DFT results

The 119Sn nuclear gamma resonance (NGR) spectrum of pyrite-type tin dioxide was studied in r²SCAN, where its tin isomer shift referenced to SnO₂ or CaSnO₃ equals 0.11 mm/s, its Mössbauer quadrupole splitting of tin equals -0.89 mm/s, its main component Vzz of the EFG tensor at Sn equals 10.7 ×10²¹ V/m² and its η of the EFG at Sn equals 0.00. Within r2SCAN+U+rVV10, NaAgMnI₄ [No. 82] is found to have a μ0M of 0.22 T.